Simulation summary

Task: estimate the HSE06+D3 result for InSiTe3 (#162).
Answer: formation energy -0.28 eV per atom

Q: What does r²SCAN give for the (110) surface of CoCuZnGa (F-43m)?
A: The work function is 4.81 eV.